We ran r2SCAN meta-GGA on AlCuY [P-62m] and found that its Im ε_inter at ħω = 3 eV is 13 and its Im ε_inter at ħω = 5 eV is 7.5. When Ni3Cu4Zn2 [C2/m] is calculated with r2SCAN meta-GGA, the Im ε_inter at ħω = 3 eV is 10 and the Im ε_inter at ħω = 5 eV is 7.5. We ran r2SCAN meta-GGA on Ga3Cu11 [Amm2] and found that its Im ε_inter at ħω = 3 eV is 7.5 and its Im ε_inter at ħω = 5 eV is 7.2. We ran r2SCAN meta-GGA on Y3Zn3Ga2 [Cmcm] and found that its Im ε_inter at ħω = 0.5 eV is 52, its Im ε_inter at ħω = 0.75 eV is 49, its Im ε_inter at ħω = 1 eV is 36, its Im ε_inter at ħω = 1.25 eV is 31, its Im ε_inter at ħω = 1.5 eV is 26 and its Im ε_inter at ħω = 2 eV is 16. When Ga3RhBa [Imma] is calculated with r2SCAN meta-GGA, the Im ε_inter at ħω = 0.5 eV is 22, the Im ε_inter at ħω = 0.75 eV is 27, the Im ε_inter at ħω = 1 eV is 28, the Im ε_inter at ħω = 1.25 eV is 25, the Im ε_inter at ħω = 1.5 eV is 24 and the Im ε_inter at ħω = 2 eV is 27. When AgPdLa [Pnma] is calculated with r2SCAN meta-GGA, the Im ε_inter at ħω = 0.5 eV is 71, the Im ε_inter at ħω = 0.75 eV is 48, the Im ε_inter at ħω = 1 eV is 32, the Im ε_inter at ħω = 1.25 eV is 22, the Im ε_inter at ħω = 1.5 eV is 17 and the Im ε_inter at ħω = 2 eV is 13. We ran r2SCAN meta-GGA on antiperovskite IrMn3N and found that its Im ε_inter at ħω = 0.5 eV is 51, its Im ε_inter at ħω = 0.75 eV is 44, its Im ε_inter at ħω = 1 eV is 34, its Im ε_inter at ħω = 1.25 eV is 32, its Im ε_inter at ħω = 1.5 eV is 29 and its Im ε_inter at ħω = 2 eV is 23. When NiNbY [Pmmn] is calculated with r2SCAN meta-GGA, the Im ε_inter at ħω = 3 eV is 17 and the Im ε_inter at ħω = 5 eV is 7.5. When AuTa4C2S [P-6m2] is calculated with r2SCAN meta-GGA, the Im ε_inter at ħω = 0.5 eV is 40, the Im ε_inter at ħω = 0.75 eV is 55, the Im ε_inter at ħω = 1 eV is 65, the Im ε_inter at ħω = 1.25 eV is 45, the Im ε_inter at ħω = 1.5 eV is 36 and the Im ε_inter at ħω = 2 eV is 20. We ran r2SCAN meta-GGA on Au3Sb2 [P-3m1] and found that its Im ε_inter at ħω = 0.5 eV is 73, its Im ε_inter at ħω = 0.75 eV is 66, its Im ε_inter at ħω = 1 eV is 55, its Im ε_inter at ħω = 1.25 eV is 32, its Im ε_inter at ħω = 1.5 eV is 36 and its Im ε_inter at ħω = 2 eV is 30. We ran r2SCAN+rVV10 on Bi5InNb3 [P6/mmm] and found that its Im ε_inter at ħω = 0.5 eV is 68, its Im ε_inter at ħω = 0.75 eV is 31, its Im ε_inter at ħω = 1 eV is 20, its Im ε_inter at ħω = 1.25 eV is 23, its Im ε_inter at ħω = 1.5 eV is 26 and its Im ε_inter at ħω = 2 eV is 18. When Ga2ZnAuCa [Imm2] is calculated with r2SCAN meta-GGA, the Im ε_inter at ħω = 0.5 eV is 35, the Im ε_inter at ħω = 0.75 eV is 21, the Im ε_inter at ħω = 1 eV is 19, the Im ε_inter at ħω = 1.25 eV is 18, the Im ε_inter at ħω = 1.5 eV is 17 and the Im ε_inter at ħω = 2 eV is 25. When Mg2CuZn [P4/mmm] is calculated with r2SCAN meta-GGA, the Im ε_inter at ħω = 0.5 eV is 51, the Im ε_inter at ħω = 0.75 eV is 33, the Im ε_inter at ħω = 1 eV is 29, the Im ε_inter at ħω = 1.25 eV is 53, the Im ε_inter at ħω = 1.5 eV is 50 and the Im ε_inter at ħω = 2 eV is 13. When V2MoAl [P4/mmm] is calculated with r2SCAN meta-GGA, the Im ε_inter at ħω = 3 eV is 22 and the Im ε_inter at ħω = 5 eV is 11. When ScW4Mo5 [P4/mmm] is calculated with r2SCAN meta-GGA, the Im ε_inter at ħω = 3 eV is 21 and the Im ε_inter at ħω = 5 eV is 19. When PdAgF4 [I4/mcm] is calculated with r2SCAN meta-GGA, the Im ε_inter at ħω = 3 eV is 0.47 and the Im ε_inter at ħω = 5 eV is 1.8.